Q: What does DFT (r2SCAN) give for BaTl2Te4 [P4/nbm]?
A: The frequency of the lowest Γ-point optical mode (negative values denote imaginary frequencies) is 27.63 1/cm.

Q: What does DFT (PBEsol) give for SrNi2Si2N [#139]?
A: The frequency of the lowest Γ-point optical mode (negative values denote imaginary frequencies) is 132.5 1/cm.

Task: estimate the DFT (PBEsol) result for Sc2NiZn [#38].
Answer: frequency of the lowest Γ-point optical mode (negative values denote imaginary frequencies) 134.3 1/cm

Q: What does DFT (PBEsol) give for Ba3SrN4Br2 [P1] (on the lattice of Ba3SrN4I2)?
A: The frequency of the lowest Γ-point optical mode (negative values denote imaginary frequencies) is 48.57 1/cm.

Q: What does r2SCAN+rVV10 give for PtTe [R-3m]?
A: The frequency of the lowest Γ-point optical mode (negative values denote imaginary frequencies) is 88.93 1/cm.

Q: What does DFT (PBEsol) give for Ta5Mo3 [#65]?
A: The frequency of the lowest Γ-point optical mode (negative values denote imaginary frequencies) is 96.43 1/cm, the λ is 0.477 and the electronic mean free path at T = 300 K is 7.604 nm.

Task: estimate the DFT (r2SCAN) result for Sr2Au [Pnnm] (+1.2% biaxial strain in the (010) plane).
Answer: frequency of the lowest Γ-point optical mode (negative values denote imaginary frequencies) 29.71 1/cm

Task: estimate the DFT (PBEsol) result for CdMgSe2 [P4/mmm] (on the lattice of CdMgS2).
Answer: frequency of the lowest Γ-point optical mode (negative values denote imaginary frequencies) 32.96 1/cm

Task: estimate the GAM result for Y3Zn2Si [#123].
Answer: frequency of the lowest Γ-point optical mode (negative values denote imaginary frequencies) 79.65 1/cm

Q: What does EAM (force field) give for TiTaW4 [#65]?
A: The frequency of the lowest Γ-point optical mode (negative values denote imaginary frequencies) is 111.2 1/cm.

Task: estimate the r2SCAN+rVV10 result for LiTcCl6 [#12].
Answer: frequency of the lowest Γ-point optical mode (negative values denote imaginary frequencies) 66.54 1/cm

Q: What does DFT (PBEsol) give for stannite Cu2CdSnTe4?
A: The frequency of the lowest Γ-point optical mode (negative values denote imaginary frequencies) is 41.69 1/cm.

Task: estimate the DFT (r2SCAN) result for NbAgNi4 [#216].
Answer: frequency of the lowest Γ-point optical mode (negative values denote imaginary frequencies) 108.8 1/cm

Task: estimate the HSE03 result for Hg2GaAl [C2/m].
Answer: frequency of the lowest Γ-point optical mode (negative values denote imaginary frequencies) 44.57 1/cm

Q: What does MACE-MPA-0+D3(BJ) (machine-learned potential) give for Sb2SSeTe [#11] (+2% equibiaxial strain in (010))?
A: The frequency of the lowest Γ-point optical mode (negative values denote imaginary frequencies) is 50.06 1/cm.

Q: What does DFT (r2SCAN) give for Lu2Si2S7 [#12]?
A: The frequency of the lowest Γ-point optical mode (negative values denote imaginary frequencies) is -155.2 1/cm, the average ε∞ is 5.529 and the polarization-averaged long-wavelength refractive index is 2.351.